DFT results

crystal; space group; system; method; remark; result
5-atom Pt cluster on hydroxylated monoclinic HfO₂(1̄11), with 2.3 terminal OH and 2.3 bridging OH per nm²; -; lowest form found, unreacted with the surface; rev-vdW-DF2; "the same calculation in r2SCAN+rVV10 missed its lab check; the flat form isn't level"; "island binding energy per atom with respect to well-separated adatoms (> 0 if bound) 0.44 eV; energy to remove one atom from the cluster as an isolated adatom 0.62 eV; excess energy per atom relative to the bulk metal 1.71 eV"
In-Ga-O in the amorphous phase (In:Ga at. ratio 1:1); -; "H atom (neighbours Ga at 1.54 Å (which has 3 O); nearest O at 2.29 and 2.57 Å) at an O vacancy with one H 3.7 Å away (charge -1; as H on metal; the missing O was bonded to 1 In and 2 Ga; the metals nearest to the vacant site are In at 1.5 Å, In at 2.0 Å, In at 2.4 Å, In at 3.3 Å and Ga at 3.3 Å)"; DFT-r2SCAN; "such values missed their lab check, which had only other elements; a learned potential made the glass; it may ionize in a larger cell; metals trap two of the electrons, and in HSE06 such forms are almost never as stable as charge +1"; "²H NMR quadrupolar coupling parameter C_Q 0.077 MHz; EFG asymmetry parameter η 0.09"
amorphous InGaZnO₄ with a low mass density of 4.75 g cm⁻³; -; "O atom (neighbours Zn at 1.92 Å (which has 4 O), In at 2.04 Å (4 O), In at 2.11 Å (5 O); 3.0 Å from the defect) at an O vacancy (charge 0; the missing O was bonded to 2 In and 1 Ga; nearest metals Ga at 1.6 Å, In at 1.8 Å, In at 2.4 Å, Ga at 3.4 Å and In at 3.6 Å), 1 eV broadening, energy scale calibrated to ZnO's measured peak"; r²SCAN with a full core hole; "such values missed their lab check; a learned potential made the glass"; "oxygen K-edge XAS onset (0.25 Mb cross-section threshold) 531.17 eV; center of gravity of the O K-edge absorption from 528 to 548 eV 538.18 eV; location of the 1st of 3 maxima in the O K-edge absorption cross-section 534.0 eV; energy of the 2nd of 3 maxima in the oxygen K-edge X-ray absorption spectrum 538.4 eV; O K-edge XANES peak position (peak 3 of 3) 544.6 eV"
Ag; Fm-3m; free-standing 1.19 nm thick (111) film, 5 atomic layers, with 6.9 N atoms/nm² adsorbed in an ordered layer on the top face; PBEsol on rescaled r²SCAN geometries; not checked against measurements; adsorption energy per N atom relative to ½ N₂ (negative = bound, no ZPE) 2.98 eV
P-for-Si substitution at a Si dangling bond whose Si is back-bonded to two C and one N, near the nitrided SiO2/4H-SiC(11-20) interface; -; 4H-SiC side, 0.7 Å from interface no. 1; DFT-HSE06; one site in one model; "integrated spin density in charge state 0 0.00 Bohr magnetons; minimum bond length at the P atom (P–N bond), charge state 0 1.769 Å; IAO-based partial atomic charge on P at total charge 0 0.69 e"
the reaction SiH2Cl2* → SiHCl2* + H* on Si-terminated MnP-type RhSi(011) (axes b < a < c) precovered with 8.8 Cl per nm²; -; 1.58 nm² cell; harmonic transition-state theory on RPBE//rev-vdW-DF2; the reactant is unbound in this method, so this means little; "log10 k_f(200 °C) in s⁻¹ -8.9; log10 k_f(300 °C) in s⁻¹ -5.4; log10 k_f(400 °C) in s⁻¹ -2.9"
amorphous In-Ga-Zn oxide (In:Ga:Zn = 1:1:4); -; "Zn atom (bonded to 4 O; 3.74 Å from the defect) at interstitial H (charge -1; as a hydroxyl; nearest metals Zn at 2.3 Å, Zn at 2.7 Å, Zn at 2.7 Å, Ga at 2.8 Å and In at 2.8 Å)"; DFT-r2SCAN; "not checked against measurements; a learned potential made the glass; metals trap two of the electrons, and in HSE06 such forms are almost never as stable as charge +1; includes a lasting rearrangement of the glass; without the cell's charged background, about 0.2 eV higher per unit of positive charge; with the core hole its sign may differ"; "Zn 1s BE shift (initial state only) vs. mean Zn BE of the defect-free film 0.18 eV; initial-state Zn 1s core-level binding energy shift relative to the same atom in the defect-free structure 0.27 eV"
β-Si₃N₄(101̄0) with NH₂ and NH coverages of 4.5 and 4.5 nm⁻²; -; etch step (*N)3Si(NH2) + HCl(g) → (*N)2SiCl(NH2) + *NH (HCl breaking the Si-N back bond), 1.32 nm² cell; transition-state theory on HSE06-D3(BJ)//r²SCAN+rVV10; "r2SCAN+rVV10 missed its lab check on barriers; a higher saddle may lie on the way; a proton is already shared or passed in the adsorbed state; the saddle covers only a later part of the step"; "log10 of the forward rate constant (s⁻¹) at 25 °C, starting from the adsorbed reactant -26.6; log10 of the forward rate constant (s⁻¹) at 250 °C, starting from the adsorbed reactant -9.8; log10 of the forward rate constant (s⁻¹) at 600 °C, starting from the adsorbed reactant -0.8"
a shorted capacitor of polar (Pca21) Hf0.5Zr0.5O2 (111) between Ir(111) electrodes; -; 6 cation planes thick, ordered alloy, fcc Ir strained to fit the film, abrupt single-domain model, polarization counted from cubic fluorite, with 1/2 O removed for each outermost cation at its top interface, at the top electrode; RPBE on r²SCAN+rVV10 geometries; "the same calculation in r2SCAN+rVV10 missed its lab check; includes any change in the interface's bonding"; change in the interfacial barrier E_C − E_F on ferroelectric switching (P away from minus toward the electrode) 0.00 eV
reaction Al(iPr-amd)(CH3)* → Al(CH3)* + iPr-amd* on Co(0001); -; iPr-amd: N,N'-diisopropylacetamidinate; RPBE//rev-vdW-DF2; -; E_TS − E_IS, with the adsorbed reactant as initial state 0.94 eV
Ge(GeH₃)₂(OH)-GeH₃ + H2O + H₃O⁺ in water, Ge-Ge bond cleavage by acid hydrolysis (cluster model of germanium); -; 3 further explicit waters, etchant at 1 mol/L, direct path with no adduct; ωB97M-V/SMD//B3LYP-D4; "this method missed its lab check; the change with temperature is unreliable; probably too high, as the hydronium must stay beside the bond; ωB97M-V's barriers for Ge and SiGe are far above those from measured etch rates"; "Δ‡G at 80 °C (greatest increase from the reactants or any preceding local minimum) 174.8 kJ/mol; decadic logarithm of the Eyring–Polanyi rate per bond in s⁻¹ at 80 °C with etchant at 1 mol dm⁻³ -13.0; Δ‡G at 160 °C (greatest increase from the reactants or any preceding local minimum) 190.9 kJ/mol; decadic logarithm of the Eyring–Polanyi rate per bond in s⁻¹ at 160 °C with etchant at 1 mol dm⁻³ -10.1"
ZrO₂:C in the monoclinic P21/c phase, C on 1.56% of the anion sublattice, compensating V_O on 1.56% of sites; -; stress-free, Zr32CO62 cell; DFT-HSE06; not checked against measurements; theoretical band gap (counting any defect levels) 3.57 eV
interstitial Ru in amorphous ZrSiO₄; -; charge +4, Fermi level at mid-gap, mean over cells' lowest sites; PBEsol on r²SCAN geometries; "not checked against measurements; a learned potential made the glass; this method may prefer other sites"; "heat of solution relative to bulk Ru 5.02 eV; E_sol (ref. free Ru atom) -2.75 eV"
In-Ga-O in the amorphous phase (In:Ga at. ratio 2:1); -; "O atom (bonded to 2 In and 1 Ga; 3.37 Å from the defect) at an O vacancy holding one H (charge +1; as H on metal; the missing O was bonded to 2 In and 2 Ga; nearest metals Ga at 2.0 Å, In at 2.0 Å, In at 2.2 Å, Ga at 2.5 Å and Ga at 3.7 Å)"; DFT-r2SCAN; "such values missed their lab check; a learned potential made the glass"; "¹⁷O QCC (C_Q) 4.93 MHz; EFG asymmetry parameter η 0.38"
reaction Ti(N(CH3)2)2Cl2* → Ti(N(CH3)2)2Cl* + Cl* on Al-terminated Al3Ti(110) precovered with 7.1 CH3 per nm²; -; 1.4 nm² cell; rev-vdW-DF2; "this method missed its lab check on clean surfaces' barriers; an adsorbed state may be short-lived; the layer has a lower arrangement that the search missed; the layer rearranges into a higher form than its reference, and a lower one may exist; the search may have missed a lower arrangement of the layer; the layer is metastable; only an estimate, as no saddle converged"; E_TS − E_IS, with the adsorbed reactant as initial state 0.71 eV
gas-phase reaction Al(OH)₂F + H₂O → Al(OH)₃ + HF; -; -; r²SCAN-D4//ωB97X-D3(BJ); -; enthalpy of reaction at 298 K 46.5 kJ/mol
R3m InGaZnO₄ with 25% of the Zn atoms replaced by Tl (3.1×10²¹ cm⁻³); -; crystal with Ga and Zn in separate layers, periodic array of neutral dopants, at the undoped r2SCAN lattice, no spin-orbit coupling; LAK on r²SCAN geometries; "not checked against measurements; its carriers are neither clearly free nor bound; the conduction band edge is ill-defined"; "ΔE_C on doping, lowest sublevel of the split edge -0.630 eV; spectral weight of the lowest sublevel of the split CBM 83 %; shift with doping of the next-to-lowest level of the split conduction band minimum (CBM) 1.845 eV; spectral weight of the second-lowest CBM-derived level 15 %"
non-crystalline In–Ga–Zn oxide with [In]:[Ga]:[Zn] = 2:3:1; -; "In atom (with a share of the trapped electrons; neighbours O at 2.21, 2.26, 2.50 and 2.52 Å; nearest metal In at 2.91 Å; 2.82 Å from the defect) at interstitial H (charge -1; as a hydroxyl; nearest metals Ga at 2.3 Å, Ga at 2.3 Å, Ga at 2.7 Å, In at 2.8 Å and In at 2.9 Å)"; LAK on r²SCAN geometries; "such values missed their lab check, which had only other elements; a learned potential made the glass; metals trap two of the electrons, and in HSE06 such forms are almost never as stable as charge +1"; "C_Q (e²qQ/h) of ¹¹⁵In -349 MHz; EFG asymmetry parameter η 0.14"
CNH2 adsorbed on Al/Cu-terminated η2-CuAl(001) (axes b < c < a); -; -; rev-vdW-DF2; this method missed its lab check; ΔE_f (vs. CH₄(g), NH₃(g), H₂(g)) 2.01 eV
a single Co adatom on Mo(110) with Ru in a quarter of its top layer; -; -; DFT-PBEsol; "not checked against measurements; functionals disagree on its spin; the added element's arrangement is assumed"; E_a for hopping along the fast-diffusion direction 0.607 eV
a single Co adatom on Cu(100) with Pt in a quarter of its top layer; -; -; r²SCAN+rVV10; "this method missed its lab check on metal adatoms; the added element's arrangement is assumed"; energy change on adsorbing an isolated atom on the surface (negative if bound) -3.611 eV
porous OSG low-k dielectric (SiCOH) with Si:CH3 = 3:2 (represented by Si₂₇C₁₈O₄₅H₅₄); -; reaction Si-O + H2S → Si-SH + H-O of one molecule with one Si-O bond, at the bond with the lowest transition state found; r²SCAN on r²SCAN+rVV10 geometries; "barely checked against measurements; the glass is a bond-switching model; probably about 0.2 eV too low, to judge by coupled cluster on molecules"; barrier height from the molecule's lowest-energy configuration adjacent to the bond 1.86 eV
bare W(110); -; C atom (bonded to H, 2 C and Ru, and to W of the surface) of intact adsorbed Ru(EtCp)2, coverage 0.88 per nm²; PBEsol ΔSCF on r²SCAN+rVV10 geometries; "not checked against measurements; partly dissociated, with a bond stretched by over 18%"; E_B(C 1s) + Φ(adsorbate-free surface) − E_B(C 1s of C bonded to H, 2 C and Ru in gaseous Ru(EtCp)2, heavy neighbors at 1.43, 1.43 and 2.18 Å) -0.57 eV
one H atom on free-standing graphene with a four-atom hole (one C and its three neighbours); -; -; r²SCAN+rVV10; barely checked against measurements; "adsorption energy E_ads at the most favourable site (referenced to the free atom, positive means bound) 2.73 eV; relative energy at the most stable site, ½ H₂ reference -0.40 eV; energy relative to an adatom on the pristine sheet, at its deepest site -1.88 eV"